Calculated properties

1. ordered Mg$_{0.25}$Cd$_{0.25}$Zn$_{0.5}$S (I-42m, no. 121), Cl$_{\mathrm{S}}$ center, 1 in 20: r2SCAN+D3(BJ) energy of substitution 1.6 eV
2. Sc$_3$PdGe$_3$ (C2/m, no. 12): PBEsol lowest optical phonon frequency at Γ (imaginary shown as negative) 71.72 cm⁻¹
3. Pt$_2$Pd$_7$ (P-62m, no. 189), neutral Va$_{\mathrm{Pt}}$ center, 27-atom cell, Pd-rich: PBEsol formation energy 1.6 eV
4. Mg$_2$ZnBN$_3$ (P6$_3$/mmc, no. 194), neutral Va$_{\mathrm{N}}$ center (5-fold site), 42-atom cell, from the pure elements: LDA (remark: doubtful: it includes the strain energy of another functional's geometry) formation energy 3.7 eV
5. Y8CSe3S4 (R-3m), neutral Y interstitial, 32-atom cell, from the pure elements: PBEsol formation energy 4.6 eV
6. Sr$_4$Mg$_4$GaSn$_3$ (Pm, no. 6): HSE06 N(E) within ~0.4 eV of E$_F$ 0.230 states/eV per atom
7. InGeBr3 (P-1): DD-RSH-CAM theoretical width of the largest electronic gap close to E$_F$ 2.373 eV, theoretical energy of the lowest unoccupied state relative to the highest occupied state 2.373 eV
8. Pt4Cu3Al3 (P3m1), (11-20) surface, 6.2 Å film: HSE06 (remark: doubtful) N(E) within ~0.2 eV of E$_F$ 0.298 states/eV per atom
9. Ta$_2$NbMoS$_8$ (Pmm2, no. 25), neutral Va$_{\mathrm{S}}$ center (next to 2 Nb and 1 Ta), 24-atom cell, from the pure elements: LDA (remark: doubtful: it includes the strain energy of another functional's geometry) formation energy 3.0 eV
10. AgAs$_2$ (P2$_1$/c, no. 14): PBEsol length of lattice vector a 6.333 Å, b lattice parameter 5.444 Å, c 8.360 Å, D$_{calc}$ 6.444 g cm⁻³, mean nearest-neighbour (NN) spacing 2.477 Å, lattice angle β of the conventional cell 112.8 deg
11. Hf2Se3Te (C2/m), neutral O interstitial, 24-atom cell, from the pure elements: r2SCAN (remark: doubtful: it includes the strain energy of another functional's geometry) formation energy -1.6 eV
12. (100) SrCuRhSb$_2$ surface (P4/nmm, no. 129), 9.1 Å film: PBEsol work function 4.0 eV